Computed values

an As vacancy near the interface of pseudomorphic In0.5Al0.5As on In0.5Ga0.5As(001) (0.7 Å into the In0.5Ga0.5As from interface 1, at a site bonded to 1 Al + 1 Ga + 2 In) was studied in hybrid DFT (HSE06) (remark: one site in one model; one charge is only metastable; the defect moves or rebonds away from this site; not converged with the cell's size; this method missed its lab check), where its vertical transition level relative to the valence band maximum of In0.5Ga0.5As, q = -2 → -3 equals 1.34 eV, its Franck-Condon shift in the final state of the -2 → -3 charge transition equals 0.27 eV, its vertical transition level relative to the valence band maximum of In0.5Ga0.5As, q = -3 → -2 equals 0.83 eV, its Franck-Condon shift in the final state of the -3 → -2 charge transition equals 0.25 eV and its total mass-weighted displacement, -2/-3 equals 5.9 amu^½ Å. Within RPBE on r2SCAN geometries, vacancy-mediated migration of Ir in W [Pm-3n, No. 223] (substitutional on the W site, paired with V_W) (remark: the same calculation in r2SCAN missed its lab check on differences between solutes) is found to have a diffusion activation energy at the equilibrium vacancy concentration of 6.49 eV and a diffusion activation energy at constant vacancy concentration of 3.02 eV. layered hexagonal phase of AlN containing zinc at 8.33% and hafnium at 8.33% of the cation sites, constrained to stay flat (on a wurtzite-phase (0001) template at +1% epitaxial strain, single quasirandom Al40Zn4Hf4N48 supercell) was studied in r2SCAN+rVV10 (remark: the same calculation in HSE06 missed its lab check), where its computed band-gap energy (counting any defect levels) equals 2.54 eV. The recoil ejection of Zn(OH2) from the surface of reconstructed OH-terminated amorphous InGaZnO4 after addition of HF at 5.2 per nm² (14.45 eV kick of the Zn(OH2) group as a whole away from the surface along its normal, attached through 2 Zn-O and 2 Zn-F bonds, Zn 2.09 Å below the topmost atom, 1.16 nm² cell at 0 K, one trajectory, fragment = kicked atoms with any co-departing ligands, minus dropped ones) was studied in r2SCAN molecular dynamics (remark: may be off, as the trajectory didn't conserve energy well; a learned potential made the glass), where its sphere-integrated spin magnetization of the escaping fragment at 8.8 fs equals 0.00 Bohr magnetons, its sphere-integrated spin magnetization of the escaping fragment at 17.8 fs equals 0.00 Bohr magnetons, its sphere-integrated spin magnetization of the escaping fragment at 28.3 fs equals 0.00 Bohr magnetons, its sphere-integrated spin magnetization of the escaping fragment at 38.8 fs equals 0.00 Bohr magnetons, its sphere-integrated spin magnetization of the escaping fragment at 52.3 fs equals 0.00 Bohr magnetons and its sphere-integrated spin magnetization of the escaping fragment at 68.8 fs equals 0.18 Bohr magnetons. the reaction (CH3)2NNH2* + O* → CH3N(CH2)NH2* + OH* on Mo(110) precovered with 10.7 O per nm² (lateral cell area: 1.12 nm²) was studied in r2SCAN+rVV10//rev-vdW-DF2 (remark: the same calculation in rev-vdW-DF2 missed its lab check on clean surfaces' barriers; the layer rearranges into a higher form than its reference, and a lower one may exist; the layer has a lower arrangement that the search missed), where its activation barrier from reactants adsorbed at infinite separation equals 2.02 eV. In-site Ir in In3AlAs4 [P-43m, No. 215] (ordered phase of the alloy) was studied in hybrid DFT (HSE06), where its 0–0 transition energy for electron capture starting from charge state +1 equals 0.56 eV, its relaxation energy E_rel (electron capture, initial charge +1) equals 0.19 eV, its average phonon energy for electron capture in charge state +1 equals 22 meV, its lower-bound Huang-Rhys factor for capture of an electron by the defect with charge +1 equals 8.7, its classical CC-diagram barrier to nonradiative electron trapping by a defect of charge +1 equals 0.17 eV and its luminescence peak if a centre of charge +1 captures an electron radiatively equals 0.36 eV. An O atom (bonded to 1 In, 1 Ga and 1 Zn; to 2 In, 1 Ga and 1 Zn without the defect; 3.05 Å from the defect) at an O vacancy (charge 0; the missing O was bonded to 2 In and 1 Ga; nearest metals In at 1.4 Å, Ga at 1.8 Å, In at 2.9 Å, In at 3.3 Å and Zn at 3.5 Å) in amorphous phase of In-Ga-Zn-O with 3:1:1 cation stoichiometry was studied in DFT (r2SCAN) (remark: not checked against measurements; a learned potential made the glass; includes a lasting rearrangement of the glass; with the core hole its sign may differ), where its initial-state ΔBE(O 1s) vs. the O mean in the defect-free film equals -0.04 eV and its initial-state O 1s core-level shift (CLS) from the same atom's binding energy in the pristine structure equals -0.55 eV. An unsupported 0.76-nm-thick nanosheet with (111) faces, made of CoSi [P213, No. 198] (top surface Co-terminated (cut 0.71 Å above the next Si layer), bottom surface different, 12 atomic layers, ordered N coverage of 3 nm⁻² on top only, 300 K, I ∥ [10-1], atomic-sphere projected) was studied in DFT (r2SCAN) (remark: magnetic here, unlike the bulk, perhaps spuriously; functionals differ widely on its moments), where its proportion of the total ballistic conductance G_bal in atomic plane 12 from the top (a plane of silicon) equals 2.3 %. N on O's site with added F near the interface of amorphous Al2O3 on amorphous InGaZnO4 (2.5 Å into the amorphous InGaZnO4 from interface 1) was studied in DFT (r2SCAN) (remark: one site in one model; includes a wider rearrangement of the stack; an unsure charge correction; not checked against measurements), where its ΔE_pass for HF → passivated defect + 1/2 H2, EF at midgap of a-InGaZnO4 (negative = exothermic) equals 0.28 eV. A Ga atom (bonded to 4 O; 2.64 Å from the defect) at interstitial H (charge -1; as a hydroxyl; nearest metals Ga at 2.6 Å, Ga at 2.6 Å, In at 2.6 Å, Ga at 2.6 Å and In at 2.7 Å) in amorphous phase of In-Ga-Zn-O with 3:2:1 cation stoichiometry was studied in DFT (r2SCAN) (remark: such values missed their lab check; a learned potential made the glass; it may ionize in a larger cell; metals trap two of the electrons, and in HSE06 such forms are almost never as stable as charge +1), where its gallium-71 quadrupolar coupling C_Q equals -23.4 MHz and its quadrupolar asymmetry equals 0.62. Within r2SCAN+rVV10//rev-vdW-DF2, CH3CH(CH3)NCHCHNC(CH3)CH3 adsorbed on Ni(111) (remark: the same calculation in rev-vdW-DF2 missed its lab check) is found to have a formation energy relative to CH4(g), NH3(g) and H2(g) of 6.71 eV. Within HSE06 on r2SCAN geometries, mode I cleavage on (310) in C [Fd-3m, No. 227] (cut within an atomic layer, leaving some of its atoms on each side) (remark: not checked against measurements) is found to have a Griffith work of fracture after relaxation in a 1×1 in-plane cell (both fracture surfaces together) of 12.41 J m⁻². The complex formed by an interstitial F atom and a C interstitial in 4H-SiC (lowest-energy configuration for each charge state) was studied in hybrid DFT (HSE06) (remark: not checked against measurements), where its (-2/-3) charge transition level above the VBM at -1.5% hydrostatic volume change equals 3.058 eV, its (-2/-3) charge transition level above the VBM at +1.5% hydrostatic volume change equals 2.949 eV, its CTL (-2/-3) referenced to the valence band edge, -2% in-plane biaxial strain on (001) equals 2.979 eV, its CTL (-2/-3) referenced to the valence band edge, +2% in-plane biaxial strain on (001) equals 2.843 eV, its (-2/-3) charge transition level above the VBM at -1% strain under uniaxial stress along [100], most favorable defect orientation equals 2.829 eV and its (-2/-3) charge transition level above the VBM at +1% strain under uniaxial stress along [100], most favorable defect orientation equals 2.929 eV. rs-GaN with 8.33 cation% Li and 16.7 cation% Si (relaxed lattice parameters and positions (zero stress), one Ga36Si8Li4N48 SQS, no configurational averaging) was studied in HSE06 on r2SCAN+rVV10 geometries (remark: not checked against measurements), where its valence band top measured from that of the wurtzite phase, using anion alignment equals -0.83 eV and its conduction band minimum relative to that of the wurtzite phase, anion-aligned equals -0.85 eV. Te_S + V_S (same atomic plane) in a free-standing 2H-WS2 ML was studied in r2SCAN+rVV10 (remark: not checked against measurements), where its charge-neutral formation energy, solid Te and α-S references equals 4.41 eV. Within DD-r2SCAN + one-dimensional multiphonon theory with HSE06 coupling, As on N's site next to As on N's site in wurtzite GaN [P63mc] (net spin 0 μB at charge +2 and 1 μB at charge +1) (remark: depends on where the coupling is taken; such values missed their lab check badly, and real capture can be far faster) is found to have a hole capture cross section by direct multiphonon emission at 300 K for the defect in charge state +1 of 3.4e-17 cm².